formula & case & theory & remark & Fermi contact term of the ⁶⁹Ga nucleus [MHz] & principal value of A(⁶⁹Ga) with the smallest magnitude [MHz] & principal ⁶⁹Ga HFCC (middle in magnitude) [MHz] & largest-magnitude principal component of the gallium-69 hyperfine interaction [MHz] \\
\hline
indium gallium oxide (amorphous, 1 In per 2 Ga) & Ga atom (neighbours O at 1.89, 1.95, 1.98, 2.03 and 2.05 Å; nearest metal Ga at 3.02 Å; 1.79 Å from the defect) at an O vacancy (charge +1; the missing O was bonded to 1 In and 3 Ga; nearest metals Ga at 1.8 Å, Ga at 1.8 Å, Ga at 2.3 Å, In at 2.8 Å and Ga at 3.1 Å) & r2SCAN & not checked against measurements; a learned potential made the glass; this method's Ga and In couplings were 30 to 70% too small in two measured radicals; the isotropic part lacks core polarization; this form is never the stable one in HSE06 & 344 & 326 & 327 & 380 \\
a-Ga$_{2}$O$_{3}$ & Ga atom (neighbours O at 1.83, 1.90, 2.00 and 2.03 Å; nearest metal Ga at 2.74 Å; 1.71 Å from the defect) at an O vacancy (charge +1; the missing O was bonded to 3 Ga; nearest metals Ga at 1.7 Å, Ga at 1.7 Å, Ga at 1.8 Å, Ga at 3.7 Å and Ga at 3.7 Å) & LAK on r²SCAN geometries & not checked against measurements; a learned potential made the glass; the isotropic part lacks core polarization; this form is never the stable one in HSE06 & 1087 & 1043 & 1045 & 1173 \\